First-principles data

formula & case & functional & remark & ¹¹⁵In isotropic hyperfine coupling constant [MHz] & ¹¹⁵In hyperfine interaction along the principal axis of weakest coupling [MHz] & ¹¹⁵In HFCC (intermediate-magnitude principal component) [MHz] & principal hyperfine parameter A_ii of ¹¹⁵In (largest in magnitude) [MHz] \\
\hline
InGaZnO4 quenched into the amorphous state at 270 K ps⁻¹ & In atom (neighbours O at 2.07, 2.10, 2.15 and 2.29 Å; nearest metal Zn at 3.16 Å; 2.15 Å from the defect) with the most spin in its sphere at an O vacancy (charge +1; the missing O was bonded to 2 In and 1 Zn; nearest metals Zn at 1.9 Å, In at 2.2 Å, In at 2.5 Å, Zn at 2.8 Å and Zn at 3.1 Å) & HSE06 on r2SCAN geometries & not checked against measurements; a learned potential made the glass; this method's Ga and In couplings were 30 to 70% too small in two measured radicals; the isotropic part lacks core polarization; this form is never the stable one in HSE06 & 3183 & 3107 & 3109 & 3335 \\